Calculated properties

crystal & space group & system & method & remark & result \\
\hline
formation of Hf(N(CH$_3$)$_2$)Cl$_3$ and SiH$_3$Cl from HfCl$_4$ and SiH$_3$N(CH$_3$)$_2$ by gas-phase ligand exchange & - & - & CCSD(T)//ωB97X-D3(BJ) & not checked against measurements & Δ$_r$H(298 K) 19.0 kJ mol⁻¹ \\
amorphous In-Ga-Zn-O (In:Ga:Zn = 2:2:1) & - & In atom (bonded to 6 O at 2.07 to 2.60 Å), pristine structure from quench run 3 & r2SCAN meta-GGA & such values missed their lab check, which had only other elements; a learned potential made the glass & ¹¹⁵In quadrupolar coupling constant C_Q -163 MHz; quadrupole asymmetry parameter η 0.57 \\
melt-quenched amorphous InGaZnO$_4$ (quench rate 3 K/ps) & - & O atom (bonded to 1 In, 1 Ga and 1 Zn; 3.85 Å from the defect) at interstitial H (charge -1; as H on metal; nearest metals Zn at 1.8 Å, Zn at 2.0 Å, Ga at 2.0 Å, Ga at 2.8 Å and Zn at 3.1 Å) & HSE06 on r2SCAN geometries & such values missed their lab check; a learned potential made the glass; usually not the lowest form at this charge & ¹⁷O quadrupole coupling C_Q (eQV_zz/h) 4.41 MHz \\
non-crystalline SiO$_2$ bearing 4.1 fluorine atoms per nm² & - & etch step (*O)2SiF2 + COF2(g) → (*O)SiF3 + *OCOF (COF2 breaking the Si-O back bond), cleavage of the 1.61 Å bond of the Si initially coordinated by F at 1.56 and 1.58 Å and O at 1.60 and 1.61 Å, cell area 1.45 nm² & r2SCAN+rVV10 & one patch of a glass that a learned potential made; one site of one small amorphous model; the surface is metastable, as it has a lower form & change in the slab's outward dipole per simulation cell on going from the unreacted surface to the saddle point 0.15 e Å; Δμ$_z$ per cell (surface with adsorbed products − initial surface, z pointing out of the surface) 0.03 e Å \\
bare TiN(100) & - & Mo atom (bonded to 2 O and 2 Cl, and to N of the surface) of intact adsorbed MoO2Cl2, coverage 0.86 per nm² & r2SCAN ΔSCF on r2SCAN+rVV10 geometries & its lab check passed, but had no case like this; its calibration, in a metal, may not carry over; less sure for a transition metal in a compound & Mo 3d5/2 core-level binding energy relative to E$_F$ (calibrated against one experimental peak) 229.16 eV \\
Si(110) surface with each topmost Si atom capped by one hydrogen atom & - & reaction Si2H6 → SiH2(SiH3)* + H* (opening one of the surface's Si-Si bonds), 1.25 nm² surface unit cell & r2SCAN+rVV10 & not checked against measurements & reaction energy to the adsorbed products, relative to the separated reactants 0.81 eV \\
free-standing (100) slab of monoclinic (P21/c) Hf$_{0.5}$Zr$_{0.5}$O$_2$ with 6 cation layers & - & Hf and Zr ordered on alternate planes, bare slab biaxially strained by +1.5% & r2SCAN+rVV10 & this method missed its lab check & expansion (+) or contraction (−) of the 1–2 cation layer spacing relative to bulk (numbering starts at the outermost layer, both faces averaged) -2.4 %; expansion (+) or contraction (−) of the 2–3 cation layer spacing relative to bulk (numbering starts at the outermost layer, both faces averaged) 0.1 %; expansion (+) or contraction (−) of the 3–4 cation layer spacing relative to bulk (numbering starts at the outermost layer, both faces averaged) -0.4 % \\
Al/Rh-terminated RhAl(110) with an adlayer of F atoms & - & 1.01 nm² surface supercell & RPBE//rev-vdW-DF2 & not checked against measurements; the surface itself rearranges; at best metastable in rev-vdW-DF2; may be far too high, as forms that rebuild the surface were set aside & mean reaction energy per adsorbate for forming the adlayer from F$_2$(g), at 13.8 nm⁻² -3.17 eV; mean reaction energy per adsorbate for forming the adlayer from F$_2$(g), at 15.8 nm⁻² -3.07 eV \\
indium zinc oxide (amorphous, 5 In per 1 Zn) & - & In atom (bonded to 6 O at 2.07 to 2.27 Å), pristine structure from quench run 2 & HSE06 on r2SCAN geometries & such values missed their lab check, which had only other elements; a learned potential made the glass & ¹¹⁵In quadrupolar coupling constant C_Q -220 MHz \\
gas-phase dissociative electron attachment e⁻ + Rh(Me-amd)(cod) → Rh(cod)⁻ + Me-amd & - & Me-amd: N,N'-dimethylacetamidinato, cod: 1,5-cyclooctadiene & B2GP-PLYP-D3(BJ)//ωB97X-D3(BJ) & not checked against measurements; a ground state's spin is unsure & E$_{th}$ (thermochemical, 0 K) 3.84 eV \\
GaHf & Pbcm & r²SCAN geometry, cell setting with c < b < a & r2SCAN meta-GGA & - & ρ₀λ product along a (constant mean free path approximation) 84.3 ×10⁻¹⁶ Ω m²; ρλ along the b axis at constant λ 30.3 ×10⁻¹⁶ Ω m²; (ρ₀λ)_c, constant mean free path 17.8 ×10⁻¹⁶ Ω m²; resistivity-mean free path product ρλ in the constant-λ approximation (from the orientationally averaged conductivity) 29.7 ×10⁻¹⁶ Ω m² \\
reactant complex of the gas-phase oxidative addition Ru(CH3)Cp(CO) + HI → RuH(CH3)CpI(CO) & - & S = 0 & ωB97M-V//ωB97X-D3(BJ) & not checked against measurements & enthalpy at 298 K with respect to the infinitely separated reactants -71.4 kJ mol⁻¹ \\
indium gallium oxide (amorphous, 2 In per 1 Ga) & - & In atom (bonded to 6 O; 3.83 Å from the defect) at interstitial H (charge -1; as a hydroxyl; nearest metals Ga at 2.3 Å, In at 2.6 Å, Ga at 2.7 Å, In at 3.0 Å and Ga at 3.5 Å) & HSE06 on r2SCAN geometries & such values missed their lab check, which had only other elements; a learned potential made the glass; it may ionize in a larger cell; metals trap two of the electrons, and in HSE06 such forms are almost never as stable as charge +1; includes a lasting rearrangement of the glass & ¹¹⁵In quadrupolar coupling constant C_Q -161 MHz \\
the reaction C2H5* → CH3* + CH2* on Si/Ti-terminated Ti5Si3(0001) & - & - & harmonic transition-state theory on optB88-vdW//rev-vdW-DF2 & the same calculation in rev-vdW-DF2 missed its lab check on barriers; its magnetic state may differ from rev-vdW-DF2's; the program warned about an electronic state & log₁₀(k_−1/s⁻¹), reverse step, per site with θ = 1 for each reacting adsorbate, T = 300 °C -1.9 \\
scission of surface-bound Mo(C$_6$H$_6$)$_2$ into surface-bound Mo(C$_6$H$_6$) and C$_6$H$_6$ on Mo(110) predosed with H to 11.4 atoms/nm² & - & 1.75 nm² surface supercell & r2SCAN+rVV10//rev-vdW-DF2 & the same calculation in rev-vdW-DF2 missed its lab check on clean surfaces' barriers; the clean surface's value is doubtful; DFT didn't follow the whole path; it binds differently on the clean surface & TS energy shift, covered minus clean surface, gas-referenced 1.43 eV \\
Pca2₁ Hf$_{0.5}$Zr$_{0.5}$O$_2$ with 6.25% Al on cation sites, compensated by vacancies on 1.56% of O sites & - & (001) film, +2% epitaxial strain, one Hf$_{15}$Zr$_{15}$Al$_2$O$_{63}$ SQS supercell & r2SCAN+rVV10 & - & density 7.755 g/cm3; effective polar optical phonon frequency 270 cm-1 \\